DFT results

r²SCAN+rVV10 run on SrCu in P63/mmc finished: n(Cu 3d) per atom summed over filled states = 9.9, band center ε_3d − EF of occupied Cu states = -3.05 eV
r²SCAN run on Ga3Sn4 in C2/m finished: n(Sn 5p) per atom summed over filled states = 2.3, band center ε_5p − EF of occupied Sn states = -3.05 eV
r²SCAN+rVV10 run on C16H14N2OS2 in C2 finished: n(N 2p) per atom summed over filled states = 3.5, band center ε_2p − E_VBM of occupied N states = -3.49 eV, n(S 3p) per atom summed over filled states = 3.8, band center ε_3p − E_VBM of occupied S states = -2.77 eV
r²SCAN run on Cs2TcOF5 in I4mm finished: n(Cs 5p) per atom summed over filled states = 6.0, band center ε_5p − E_VBM of occupied Cs states = -7.58 eV, n(Tc 4d) per atom summed over filled states = 4.4, band center ε_4d − E_VBM of occupied Tc states = -5.00 eV, n(O 2p) per atom summed over filled states = 4.7, band center ε_2p − E_VBM of occupied O states = -3.91 eV
r²SCAN run on Mg4TiIn5 in P4/mmm finished: n(Ti 3d) per atom summed over filled states = 2.9, band center ε_3d − EF of occupied Ti states = -1.25 eV, n(In 5s) per atom summed over filled states = 1.3, band center ε_5s − EF of occupied In states = -5.64 eV, n(In 5p) per atom summed over filled states = 2.7, band center ε_5p − EF of occupied In states = -3.07 eV
r²SCAN+rVV10 run on Cs2PdICl3 in Amm2 finished: n(Cl 3p) per atom summed over filled states = 5.6, band center ε_3p − E_VBM of occupied Cl states = -2.42 eV
r²SCAN+rVV10 run on C24H26Br2Si2 in P-1 finished: n(Si 3p) per atom summed over filled states = 1.9, n(C 2p) per atom summed over filled states = 3.2, n(H 1s) per atom summed over filled states = 0.6, band center ε_1s − E_VBM of occupied H states = -4.98 eV, n(Br 4p) per atom summed over filled states = 5.1, band center ε_4p − E_VBM of occupied Br states = -2.79 eV
r²SCAN+rVV10 run on Cs3AuSe in P21/m finished: n(Cs 5p) per atom summed over filled states = 6.0, band center ε_5p − E_VBM of occupied Cs states = -9.77 eV, n(Au 5d) per atom summed over filled states = 9.9, band center ε_5d − E_VBM of occupied Au states = -3.39 eV, n(Se 4p) per atom summed over filled states = 5.4, band center ε_4p − E_VBM of occupied Se states = -1.62 eV
r²SCAN+rVV10 run on C6H17Cl2N3O5Pt in P-1 finished: n(C 2p) per atom summed over filled states = 2.6, band center ε_2p − E_VBM of occupied C states = -5.06 eV, n(O 2p) per atom summed over filled states = 4.7, band center ε_2p − E_VBM of occupied O states = -3.46 eV, n(Cl 3p) per atom summed over filled states = 5.5, band center ε_3p − E_VBM of occupied Cl states = -1.76 eV
r²SCAN+rVV10 run on InV4Te8 in F-43m finished: n(In 5s) per atom summed over filled states = 1.1, band center ε_5s − EF of occupied In states = -6.58 eV, n(In 5p) per atom summed over filled states = 1.8, n(V 3d) per atom summed over filled states = 3.8, band center ε_3d − EF of occupied V states = -1.71 eV, n(Te 5s) per atom summed over filled states = 1.8
r²SCAN run on AmP2O7 in Pca21 finished: n(O 2p) per atom summed over filled states = 4.9, band center ε_2p − E_VBM of occupied O states = -3.09 eV
r²SCAN+rVV10 run on GaH2(BH4) (gallaborane) in C2/c finished: n(Ga 4s) per atom summed over filled states = 1.0, band center ε_4s − E_VBM of occupied Ga states = -4.78 eV, n(Ga 4p) per atom summed over filled states = 1.5, band center ε_4p − E_VBM of occupied Ga states = -1.87 eV, n(B 2p) per atom summed over filled states = 2.7, band center ε_2p − E_VBM of occupied B states = -2.20 eV
r²SCAN+rVV10 run on KI2Br6 in C2/c finished: n(K 3p) per atom summed over filled states = 6.0, band center ε_3p − EF of occupied K states = -13.14 eV, n(I 5p) per atom summed over filled states = 4.5, band center ε_5p − EF of occupied I states = -3.08 eV, n(Br 4p) per atom summed over filled states = 5.3, band center ε_4p − EF of occupied Br states = -2.19 eV
r²SCAN run on La2Pt4Ge3As in P-4m2 finished: n(La 5d) per atom summed over filled states = 2.1, band center ε_5d − EF of occupied La states = -2.91 eV, n(La 4f) per atom summed over filled states = 0.2, band center ε_4f − EF of occupied La states = -2.18 eV, n(Pt 5d) per atom summed over filled states = 8.9, band center ε_5d − EF of occupied Pt states = -3.87 eV
r²SCAN+rVV10 run on Rb3HClF in P21/m finished: n(Rb 4p) per atom summed over filled states = 6.0, band center ε_4p − E_VBM of occupied Rb states = -10.13 eV, n(H 1s) per atom summed over filled states = 1.6, band center ε_1s − E_VBM of occupied H states = -0.16 eV, n(Cl 3p) per atom summed over filled states = 5.8, band center ε_3p − E_VBM of occupied Cl states = -2.47 eV
r²SCAN+U run on Co2Mn3Cr(PO4)6 in P1 finished: n(Co 3d) per atom summed over filled states = 7.1, band center ε_3d − E_VBM of occupied Co states = -3.23 eV, n(Mn 3d) per atom summed over filled states = 4.8, band center ε_3d − E_VBM of occupied Mn states = -4.79 eV, n(Cr 3d) per atom summed over filled states = 4.0, band center ε_3d − E_VBM of occupied Cr states = -2.46 eV
r²SCAN run on Li3GeF7 in Cm finished: n(Ge 4s) per atom summed over filled states = 0.5, band center ε_4s − E_VBM of occupied Ge states = -7.36 eV, n(Ge 4p) per atom summed over filled states = 0.7, band center ε_4p − E_VBM of occupied Ge states = -4.63 eV, n(F 2p) per atom summed over filled states = 5.7, band center ε_2p − E_VBM of occupied F states = -2.24 eV
r²SCAN run on GaRhO4 in P21/c finished: n(Ga 4s) per atom summed over filled states = 0.5, band center ε_4s − EF of occupied Ga states = -6.07 eV, n(Ga 4p) per atom summed over filled states = 0.7, band center ε_4p − EF of occupied Ga states = -4.30 eV, n(Rh 4d) per atom summed over filled states = 6.7, band center ε_4d − EF of occupied Rh states = -3.80 eV
r²SCAN run on V2Pd9Ga in P4/mmm finished: n(Ga 4p) per atom summed over filled states = 2.0, band center ε_4p − EF of occupied Ga states = -3.99 eV
r²SCAN run on Mg2IrGa3 in R-3m finished: n(Ir 5d) per atom summed over filled states = 8.3, band center ε_5d − EF of occupied Ir states = -3.29 eV, n(Ga 4s) per atom summed over filled states = 1.1, band center ε_4s − EF of occupied Ga states = -7.52 eV, n(Ga 4p) per atom summed over filled states = 2.7, band center ε_4p − EF of occupied Ga states = -4.32 eV
r²SCAN run on LaNi2As2 in I4/mmm finished: n(La 5d) per atom summed over filled states = 2.3, n(La 4f) per atom summed over filled states = 0.2, band center ε_4f − EF of occupied La states = -2.03 eV, n(Ni 3d) per atom summed over filled states = 8.9, band center ε_3d − EF of occupied Ni states = -2.03 eV, n(As 4s) per atom summed over filled states = 1.6
r²SCAN+rVV10 run on C6H9ClN2O2 in C2/c finished: n(C 2p) per atom summed over filled states = 2.6, band center ε_2p − E_VBM of occupied C states = -5.05 eV, n(H 1s) per atom summed over filled states = 0.6, band center ε_1s − E_VBM of occupied H states = -5.55 eV, n(O 2p) per atom summed over filled states = 4.4, band center ε_2p − E_VBM of occupied O states = -4.91 eV
r²SCAN+rVV10 run on Na2(OH)F in P21/m finished: n(O 2p) per atom summed over filled states = 5.2, band center ε_2p − E_VBM of occupied O states = -1.57 eV, n(H 1s) per atom summed over filled states = 0.3, band center ε_1s − E_VBM of occupied H states = -4.67 eV, n(F 2p) per atom summed over filled states = 5.8, band center ε_2p − E_VBM of occupied F states = -2.65 eV
r²SCAN+U+rVV10 run on Pb5Cu2(CO3)(SO4)3(OH)6 in Pmn21 finished: n(Pb 6s) per atom summed over filled states = 1.9, band center ε_6s − E_VBM of occupied Pb states = -5.23 eV, n(Pb 6p) per atom summed over filled states = 0.9, band center ε_6p − E_VBM of occupied Pb states = -3.62 eV, n(Cu 3d) per atom summed over filled states = 9.2, band center ε_3d − E_VBM of occupied Cu states = -2.96 eV
r²SCAN run on Ti2Co2RhIrSi2 in P-4m2 finished: n(Ir 5d) per atom summed over filled states = 8.0, band center ε_5d − EF of occupied Ir states = -4.32 eV, n(Si 3p) per atom summed over filled states = 3.2, band center ε_3p − EF of occupied Si states = -4.98 eV
r²SCAN run on La2MnPt6B in R-3m finished: n(La 5d) per atom summed over filled states = 2.1, band center ε_5d − EF of occupied La states = -3.18 eV, n(La 4f) per atom summed over filled states = 0.2, band center ε_4f − EF of occupied La states = -2.57 eV, n(Mn 3d) per atom summed over filled states = 5.4, band center ε_3d − EF of occupied Mn states = -3.15 eV
r²SCAN run on Sc2RhPtGa4 in Amm2 finished: n(Ga 4s) per atom summed over filled states = 1.1, band center ε_4s − EF of occupied Ga states = -6.95 eV, n(Ga 4p) per atom summed over filled states = 2.3, band center ε_4p − EF of occupied Ga states = -3.31 eV
r²SCAN+U run on Fr2PuO4 in I4/mmm finished: n(Pu 6d) per atom summed over filled states = 1.7, band center ε_6d − E_VBM of occupied Pu states = -3.71 eV, n(Pu 5f) per atom summed over filled states = 4.7, band center ε_5f − E_VBM of occupied Pu states = -2.13 eV, n(O 2p) per atom summed over filled states = 4.6, band center ε_2p − E_VBM of occupied O states = -2.45 eV
r²SCAN run on Fe3GaAl in R-3m finished: n(Fe 3d) per atom summed over filled states = 6.8, band center ε_3d − EF of occupied Fe states = -2.43 eV, n(Ga 4s) per atom summed over filled states = 1.2, band center ε_4s − EF of occupied Ga states = -6.39 eV, n(Ga 4p) per atom summed over filled states = 2.3, band center ε_4p − EF of occupied Ga states = -3.39 eV
r²SCAN+rVV10 run on La2MgBi4 in P-4m2 finished: n(La 5d) per atom summed over filled states = 2.1, n(La 4f) per atom summed over filled states = 0.2, band center ε_4f − EF of occupied La states = -0.93 eV, n(Bi 6s) per atom summed over filled states = 1.7, band center ε_6s − EF of occupied Bi states = -10.28 eV, n(Bi 6p) per atom summed over filled states = 3.6
r²SCAN run on AgScSi2O6 in C2/c finished: n(O 2p) per atom summed over filled states = 5.1, band center ε_2p − E_VBM of occupied O states = -3.63 eV
r²SCAN run on Sc4CSe in C2/c finished: n(Sc 3d) per atom summed over filled states = 1.8, band center ε_3d − EF of occupied Sc states = -1.75 eV, n(C 2p) per atom summed over filled states = 3.5, band center ε_2p − EF of occupied C states = -2.63 eV, n(Se 4p) per atom summed over filled states = 4.7, band center ε_4p − EF of occupied Se states = -4.91 eV